The (100) surface of Mg2CdZn2Se5 (space group Imm2) (8.2 Å thin film) was studied in HSE, where its ionization potential equals 6.53 eV.
A two-dimensional crystal of WMoS2Se2 (space group P2/m) (1 monolayer) was studied in r2SCAN+D3(BJ) (remark: doubtful), where its ionization potential equals 6.12 eV.
Within LDA, the (11-20) surface of TlPtAsO6 (space group P312) (10.2 Å thin film) is found to have an ionization potential of 7.05 eV.
A two-dimensional crystal of HfS2Cl2 (space group C2/m) (1 monolayer) was studied in MS2, where its ionization potential equals 6.37 eV.
A two-dimensional crystal of In2SeS (space group Pmn2_1) (N = 3 layers) was studied in HISS, where its ionization potential equals 6.49 eV.
The (010) surface of Rb2Na3Br5 (space group C2/m) (8.9 Å thin film) was studied in LDA, where its ionization potential equals 5.43 eV.
The (11-20) surface of KLiS (space group P6_3/mmc) (10.4 Å thin film) was studied in r²SCAN, where its ionization potential equals 4.44 eV.
Within GGA-PBEsol, the (100) surface of SrSeO3 (space group Pnma) (12.5 Å film) is found to have an ionization potential of 5.63 eV.
Within LDA, the (11-20) surface of Ga2PSb (space group P3m1) (4.1 Å film) is found to have an ionization potential of 5.52 eV.
The (010) surface of In3GaN2As2 (space group Cm) (9.6 Å film) was studied in HISS, where its ionization potential equals 5.65 eV.
Within mBEEF, the (11-20) surface of Rb4BeP2 (space group R-3m) (14.4 Å thin film) is found to have an ionization potential of 2.61 eV.
The (11-20) surface of NaBC (space group P6_3/mmc) (7.0 Å thin film) was studied in r²SCAN, where its ionization potential equals 3.08 eV.
A two-dimensional crystal of FeMoO4Cl (space group P4/nmm) (N = 2 layers) was studied in HSE (remark: not the ground state), where its ionization potential equals 9.16 eV.
The (11-20) surface of Ca2MgS3 (space group P-3m1) (9.7 Å film) was studied in PBEsol+D3(BJ), where its ionization potential equals 4.51 eV.
A two-dimensional crystal of HfTe5 (space group Cm) (1 monolayer) was studied in r2SCAN+rVV10, where its ionization potential equals 4.93 eV.
Within r2SCAN+D3(BJ), a sheet of GaSBr (space group Pmn21) (1 layer) is found to have an ionization potential of 7.02 eV.
Within TASK, the (11-20) surface of Mg2Cd3SeTe4 (space group R3m) (9.0 Å thin film) is found to have an ionization potential of 5.87 eV.
Within LDA, the (100) surface of RbAgI2 (space group I-4m2) (9.0 Å thin film) is found to have an ionization potential of 5.54 eV.
The (001) surface of AcBr2I (space group Cmcm) (9.5 Å thin film) was studied in r²SCAN, where its ionization potential equals 6.95 eV.
A thin (001)-oriented layer of HfTi2VO8 (film thickness ~10 Å, plane indexed on the ordered lattice) was studied in HSE, where its ionization potential equals 7.32 eV.
The (110) surface of CaC4O4 (space group I4_1/amd) (7.3 Å thin film) was studied in TASK, where its ionization potential equals 7.25 eV.
The (10-10) surface of NaSrBi (space group P-62m) (21.6 Å thin film) was studied in GGA-PBEsol, where its ionization potential equals 2.99 eV.
The (100) surface of Zn2AlNO2 (space group Cmc21) (9.5 Å film) was studied in N12-SX, where its ionization potential equals 6.28 eV.
Within rVV10, a two-dimensional crystal of Pt2S3Se (space group P2/m) (1 monolayer) is found to have an ionization potential of 6.24 eV.